Computed values

Within DFT (r2SCAN), He in an interstitial position in L12 NbRh3 is found to have a change of the cell's net moment with one He atom added of 0.00 μB.